Computed values

Within r2SCAN+rVV10, molybdite (MoO3) (-0.8% (100) biaxial strain) is found to have a longest distance from O to its first shell of neighbours of 1.931 Å and a strain normal to the (100) plane of 1.143 %.

Within HSE06+D3, C4H4O2 in P2_1 (P = 1 GPa) is found to have a longest distance from O to its first shell of neighbours of 1.229 Å and a change in volume of -7.343 %.

ordered Mg0.75Zn0.25O in Pmmm was studied in PBEsol, where its longest distance from O to its first shell of neighbours equals 2.138 Å.

ordered Ta1.5Nb0.5O5 in Cm (P = 4 GPa) was studied in r2SCAN, where its longest distance from O to its first shell of neighbours equals 2.194 Å and its change in volume equals -1.669 %.

Within r2SCAN, O7PbTi3 in P2_1/m (-3% strain applied along the [100] axis) is found to have a longest distance from O to its first shell of neighbours of 2.221 Å and a mean transverse strain of 0.784 %.

Within r2SCAN+D3(BJ), C10H2I2O2S2 in P21/c (at 6 GPa) is found to have a longest distance from O to its first shell of neighbours of 1.229 Å and a change in volume of -21.07 %.

Br5ClO6Os3 in Fmm2 was studied in r2SCAN+D3(BJ), where its longest distance from O to its first shell of neighbours equals 1.855 Å.

Within HSE06+D3, C4H10N2O2 in Pnma (+1.6% (100) biaxial strain) is found to have a longest distance from O to its first shell of neighbours of 1.263 Å and a strain normal to the (100) plane of -1.259 %.